Computed values

Compound	System	Functional	Remark	Result
bare TiN(100) surface	reaction Ru(EtCp)2 → C14H17Ru* + H* (by C-H scission, on the surface's metal atoms; Ru(EtCp)2 = bis(ethylcyclopentadienyl)ruthenium) at a full inhibitor layer of diethyl disulfide (bound by Et2S2 → 2 C2H5S*; 2.8 per nm²), 1.78 nm² slab cell, gas phase at 10 Pa	transition-state theory on r²SCAN+rVV10	not checked against measurements; from a constrained structure, not a true saddle; its electronic state is in doubt; with estimated vibrations	Arrhenius activation energy for reaction from the adsorbed state (250 °C) 2.64 eV; log10 of the frequency factor for reaction of the adsorbed molecule in s⁻¹ at 250 °C 13.5; log10(k/s⁻¹) from the adsorbed state at 250 °C -12.0; log10 of the fraction of impinging molecules that react at 250 °C -25.0
Ru(0001) (clean surface)	reaction C7H5O* + H2 → benzaldehyde + H* at a full inhibitor layer of benzaldehyde (bound by benzaldehyde → C7H5O* + ½ H2; 2.5 per nm²), 1.57 nm² slab cell, gas phase at 10 Pa	transition-state theory on r²SCAN+rVV10	this method missed its lab check on layers' densities and losses; includes a rearrangement of the surface	Arrhenius activation energy for reaction from the adsorbed state (250 °C) 0.03 eV; log10 of the frequency factor for reaction of the adsorbed molecule in s⁻¹ at 250 °C 12.7; log10(k/s⁻¹) from the adsorbed state at 250 °C 12.4
W(110) (clean surface)	reaction Hf(NMe2)4 → C8H23HfN4* + H* (by C-H scission; Hf(NMe2)4 = tetrakis(dimethylamido)hafnium) at a full inhibitor layer of pinacolborane (bound by HBpin → BC6H12O2* + ½ H2; 2.7 per nm²), 1.48 nm² slab cell, gas phase at 10 Pa	transition-state theory on optB88-vdW//r²SCAN+rVV10	not checked against measurements; with estimated vibrations	Arrhenius activation energy for reaction from the adsorbed state (250 °C) 2.12 eV; log10(k/s⁻¹) from the adsorbed state at 250 °C -12.0; log10 of the fraction of impinging molecules that react at 250 °C -22.7
amorphous HfO$_2$ surface with an OH density of 6.7 nm⁻²	reaction O-H* + Hf(NMe2)4 → O-Hf(NMe2)3* + HNMe2 (Hf(NMe2)4 = tetrakis(dimethylamido)hafnium) at a full inhibitor layer of dichlorodimethylsilane (bound by SiMe2Cl2 + H* → SiC2H6Cl* + HCl; 3.3 per nm²), less one molecule per cell,, 1.19 nm² slab cell, gas phase at 10 Pa	transition-state theory on r²SCAN+rVV10	not checked against measurements; one patch of a glass that a learned potential made; the top may be a constrained point on the way into the layer; with estimated vibrations	Arrhenius activation energy for reaction from the adsorbed state (250 °C) 0.32 eV; log10 of the frequency factor for reaction of the adsorbed molecule in s⁻¹ at 250 °C 8.7; log10(k/s⁻¹) from the adsorbed state at 250 °C 5.6; log10 of the rate constant of the reverse reaction in s⁻¹ at 250 °C 7.2; log10 of the fraction of impinging molecules that react at 250 °C -7.3